First-principles data

formula; case; theory; remark; result
Ge(111), with one H on each top Ge atom; etch step (*Ge)GeHCl2 + HCl(g) → *GeH + GeHCl3(g) (HCl breaking the last Ge-Ge back bond), 1.25 nm² cell; rev-vdW-DF2//r²SCAN+rVV10; "r2SCAN+rVV10 missed its lab check on barriers; a lower path may exist"; "barrier height ΔE‡ above the adsorbed pre-reaction complex 1.81 eV; ΔE‡ measured from the separated reactants 1.57 eV; reverse activation energy relative to the adsorbed products 1.65 eV"
α-Al2O3(0001) slab with a fluorinated surface holding 15.3 F per nm²; "ligand transfer F* + TiCl4 → Cl* + TiFCl3, which hands Cl to a top Al atom (originally bonded to 3 O and 3 F; already with 2 Cl in place of as many F), 1.37 nm^2 surface supercell"; r²SCAN+rVV10; "this method missed its lab check on barriers; a higher saddle may lie on the way; a lower path may exist; a surface atom is also pulled from its site; the saddle may be that of another motion"; "barrier height measured from the adsorbed state 2.03 eV; energy of the TS referenced to the separated reactants 1.67 eV; Ea,reverse relative to an intermediate 0.76 eV"
bare Si(111)-(2×2) surface with adatoms; "reaction Si2Cl6(g) → Si2Cl5* + Cl* (dissociative adsorption; Si2Cl5 goes to the Si rest atom and Cl to the Si adatom) at an adatom and the nearest rest atom (bare Si and bare Si), periodic surface cell, 1.54 nm²"; HSE06-D3(BJ)//r²SCAN+rVV10; r2SCAN+rVV10 missed its lab check on barriers; "ΔE‡ (from the adsorbed state) 0.09 eV; apparent barrier referenced to separated reactants -0.64 eV; reverse barrier height Eb,rev 2.27 eV; overall activation energy, largest rise from any state to a later one 0.09 eV"
β-Si3N4(0001) slab with 6.0 NH2 and 6.0 NH surface sites per nm²; reaction N-H* + SiH2Me2 → N-SiHMe2* + H2 (first ligand exchange), slab area 1.50 nm² per cell; HSE06-D3(BJ)//r²SCAN+rVV10 with a CCSD(T) cluster correction; r2SCAN+rVV10 missed its lab check on barriers; "intrinsic activation energy (adsorbed state to transition state) 1.66 eV; E(TS) − E(separated reactants) 1.27 eV; reverse activation energy relative to the adsorbed products 2.15 eV; overall barrier Eb (biggest climb from any state to a downstream state, up to and including desorption) 1.66 eV"
hydroxylated α-cristobalite SiO2(101) with 4.9 single silanols per nm²; "reaction O-ZnCl* + Sb(SiMe3)3 → O-Zn(Sb(SiMe3)2)* + SiMe3Cl (ligand swap with a co-reactant; following O-H* + ZnCl2 → O-ZnCl* + HCl; the grafted Zn is bonded to one O and one OH of the surface), periodic surface cell, 1.63 nm²"; HSE06-D3(BJ)//r²SCAN+rVV10; "not checked against measurements; a lower path may exist"; "ΔE‡ (from the adsorbed state) 1.54 eV; apparent barrier referenced to separated reactants -0.18 eV; reverse activation energy from the adsorbed products 1.13 eV"
hydroxylated rutile SnO2(110), with 4.7 terminal OH and 4.7 bridging OH per nm²; "reaction O-H* + O-GaEt2* → (O)2GaEt* + C2H6 (later ligand exchange; following O-H* + GaEt3 → O-GaEt2* + C2H6; the grafted Ga is bonded to one O and one OH of the surface), 1.29 nm² cell"; rev-vdW-DF2//r²SCAN+rVV10; "r2SCAN+rVV10 missed its lab check on barriers; a lower path may exist; other bonds change too; sensitive to the slab's thickness"; "barrier height 1.18 eV; reverse activation energy from the adsorbed products 0.71 eV"
vitreous ZrO2; reaction Zr-O + H2S → Zr-SH + H-O of one molecule with one Zr-O bond, one 2.23 Å bond, chosen for its low-lying saddle point, between the attacked Zr (bonded to 6 O) and the leaving O (bonded to 4 Zr, at 96°, 100° and 121° to the bond); r²SCAN+rVV10; "barely checked against measurements; a learned potential made the glass; other bonds change too; probably about 0.2 eV too low, to judge by coupled cluster on molecules; the search is unsure in glasses with a metal; includes the molecule's move from another atom, where it may react more easily; the attacked bond doesn't fully break"; activation energy Ea from the lowest-energy pre-reaction state at the bond 0.18 eV
Ge-capped Si(001)-(2×1) surface, otherwise clean; "reaction AsH* → As* + H* (decomposition of an adsorbed fragment; the group's H moves to a surface Ge atom that is two bonds from its site) bridging the two atoms of one dimer (Ge and Ge), slab area 2.36 nm² per cell"; HSE06-D3(BJ)//r²SCAN+rVV10; "r2SCAN+rVV10 missed its lab check on barriers; the path was followed in a higher electronic state"; "activation energy Ea 1.13 eV; energy barrier in the reverse direction 0.78 eV"
clean GaAs(110) surface; etch step CH3F(g) → CH3 (on 1 As) + F (on 1 Ga) (CH3F breaking its C-F bond), supercell cross-section 1.35 nm²; rev-vdW-DF2//r²SCAN+rVV10; not checked against measurements; "barrier height ΔE‡ above the adsorbed pre-reaction complex 0.65 eV; ΔE‡ measured from the separated reactants 0.31 eV; back-reaction barrier 1.67 eV; overall activation energy (maximum energy increase from any state to any subsequent state) 0.65 eV"
otherwise uncovered (11-20) surface of InN; "reaction H2O(g) + CH3* → OH* + CH4(g) (exchange with a surface group; the molecule's H atom bonds to the surface group's C atom, and the rest of the molecule stays on the surface) at a surface In atom, adjacent N-H group, surface supercell of 1.40 nm²"; r²SCAN+rVV10; not checked against measurements; "ΔE‡ (from the adsorbed state) 1.22 eV; apparent barrier referenced to separated reactants -0.22 eV"
amorphous Ta2O5 with a surface OH concentration of 4.7 per nm²; "reaction O-Ti(OiPr)3* + H2O → O-Ti(OH)(OiPr)2* + iPrOH (co-reactant's ligand exchange; following O-H* + Ti(OiPr)4 → O-Ti(OiPr)3* + iPrOH; the grafted Ti is bonded to two O and one OH of the surface), periodic surface cell, 1.27 nm²"; rev-vdW-DF2//r²SCAN+rVV10; "r2SCAN+rVV10 missed its lab check on barriers; one patch of a glass that a learned potential made; the barrier may be largely the molecule's release from another site"; "ΔE‡ (from the adsorbed state) 0.80 eV; apparent barrier referenced to separated reactants 0.19 eV; reverse activation energy from the adsorbed products 0.03 eV"